Simulation summary

HfTe2 in P-3m1, under -2.4% of biaxial strain in the (0001) plane | rev-vdW-DF2 | a: 3.841 angstrom | c: 6.782 angstrom; vs experiment: unstrained HfTe2 (1T, P-3m1): a = 3.95, c = 6.69 Å
Ni4PtCo4 in I4/mmm | DFT-PBEsol | magnetization M: 1.1 μB/atom
SnO in Pca21, ultrathin sheet, 1 layer | hybrid DFT (HSE06) | ionization energy: 5.9 eV; vs experiment: SnO (P4/nmm): ionisation energy = 4.65 eV (film, p-type, measured in air, photoelectron spectroscopy in air)
Cu2Nb3(110) surface in I4/mmm, 6.9 Å film | PET-MAD-S 1.6 (machine-learned potential) | γ_surf: 2.0 J m⁻²
Ge2Bi2Se5 in Cm, (010) surface, 5.7 Å film | TM | calculated lowest direct band-gap energy E_dir: 1.435 eV
NaCl-type NpN(001) surface, 14.4 Å film | DFT (r2SCAN) (remark: doubtful: it includes the strain energy of another functional's geometry) | γ_surf: 1.2 J m⁻²
Mn5Fe2 in C2/c, (100) surface, 10.7 Å film | MEAM (force field) | γ_surf: 1.7 J m⁻²
Ni2PdGe2 in Pm | DFT-PBEsol | K_0: 169 GPa
MoVTaC2(11-20) surface in R3m, 6.0 Å film | DFT-PBEsol | γ_surf: 3.4 J m⁻²
Ag3PSe4 in Pmn21, (100) surface, 15.7 Å film | rVV10 | conduction band minimum below the vacuum level: 4.6 eV
NbMo in P4/nmm | PET-OMAD-S (machine-learned potential) | C44: 47.72 GPa | polycrystalline Poisson's ratio ν (Hill average): 0.361 | longitudinal sound velocity v_l (polycrystalline): 5.417 km/s | shear sound speed (polycrystalline): 2.527 km/s | Debye characteristic temperature from elastic data: 334.0 K; vs experiment: Nb0.5Mo0.5 (alloy, bcc, Im-3m): Debye temperature = 380 K (calorimetric)
HfZrCN in P4mm, neutral N-on-C antisite (next to 4 Hf and 2 Zr), 48-atom cell, from the pure elements | r2SCAN+rVV10 | E_form: -1.9 eV
AlIn3As4 in R3m, V_As^{0} (site 6 of 8), 48-atom cell | DFT-PBEsol (remark: doubtful: it relaxed to a cell whose proportions differ from the given one's by over 8%) | net spin magnetic moment per cell: 0.333 μB | maximum site-projected spin moment: 0.036 μB
SrMnSi in P4/nmm | DFT-PBEsol | mean density of states in a window of roughly ±0.2 eV centred on E_F: 0.700 states/eV per atom | spin polarization around the Fermi energy: -19.98 % | G_VRH: 24.50 GPa | E_VRH: 59.22 GPa | C11: 85.88 GPa | C12: 29.53 GPa
CuAg3Zn2Si2Te8 in C2 | SevenNet-l3i5 (machine-learned potential) | shear sound speed (polycrystalline): 1.599 km/s | Debye characteristic temperature from elastic data: 172.3 K
In6SnP4As2Sb in C2, far pair | hybrid DFT (HSE06) (remark: doubtful: it includes the strain energy of another functional's geometry) | pair interaction energy (negative = attractive): 0.041 eV